- gas-phase dissociation AlH(NMe3) → Al(NMe3) + H: B2GP-PLYP-D3(BJ)//ωB97X-D3(BJ) (remark: not checked against measurements) bond dissociation energy at 0 K 3.04 eV
- the gas-phase dissociation SiH3(vinyl) → SiH3 + C2H3: ωB97M-V//ωB97X-D3(BJ) (remark: not checked against measurements) bond dissociation energy at 0 K 4.13 eV
- gas-phase dissociation GaMe2(OCH2CF3) → GaMe(OCH2CF3) + CH3: r²SCAN-D4//ωB97X-D3(BJ) (remark: not checked against measurements) bond dissociation energy at 0 K 2.96 eV
- gas-phase dissociation SbH(NHMe)2 → SbH(NHMe) + NHMe: CCSD(T)//ωB97X-D3(BJ) (remark: not checked against measurements) bond dissociation energy at 0 K 2.51 eV
- gas-phase dissociation Mn(MeCp)(CO)2 → Mn(CO)2 + MeCp: PBE0-D3(BJ)//ωB97X-D3(BJ) (remark: not checked against measurements; a ground state's spin is unsure) bond dissociation energy at 0 K 3.31 eV
- gas-phase dissociation Zn(acac)2 → Zn(acac) + acac, acac: acetylacetonato: r²SCAN-D4//ωB97X-D3(BJ) (remark: not checked against measurements) bond dissociation energy at 0 K 4.20 eV
- removal of one hydrogen atom from an isolated FeH(CO)₃ molecule to leave Fe(CO)₃: B2GP-PLYP-D3(BJ)//ωB97X-D3(BJ) (remark: not checked against measurements; spin-contaminated) bond dissociation energy at 0 K 2.75 eV
- gas-phase dissociation HfCpCl3 → HfCl3 + Cp: PBE0-D3(BJ)//ωB97X-D3(BJ) (remark: not checked against measurements) bond dissociation energy at 0 K 4.44 eV
- the gas-phase dissociation BMe3(PH3) → BMe2(PH3) + CH3: CCSD(T)//ωB97X-D3(BJ) (remark: not checked against measurements) bond dissociation energy at 0 K 3.58 eV
- the gas-phase dissociation SiF3(SH) → SiF2(SH) + F: PBE0-D3(BJ)//ωB97X-D3(BJ) (remark: not checked against measurements) bond dissociation energy at 0 K 6.58 eV
- removal of one hydrogen atom from an isolated AlH₃ molecule to leave AlH₂: r²SCAN-D4//ωB97X-D3(BJ) (remark: not checked against measurements) bond dissociation energy at 0 K 3.41 eV
- the gas-phase dissociation Si(CF3)F2 → SiF2 + CF3: B2GP-PLYP-D3(BJ)//ωB97X-D3(BJ) (remark: not checked against measurements) bond dissociation energy at 0 K 1.40 eV